- bare α-quartz SiO2(0001), closed by siloxane bridges, etch step (*O)2SiF2 + HF(g) + H2O(g) → (*O)SiF3 + *OH + H2O(g) (HF breaking the Si-O back bond, with H2O as the proton's relay; once the site has reacted with 2 HF), 1.44 nm² cell: HSE06-D3(BJ)//r2SCAN+rVV10 (remark: one edge is a state of the slab's back) lowest unoccupied orbital energy ε_LUMO of the slab relative to E_vac (post-step, any volatile product removed) -2.12 eV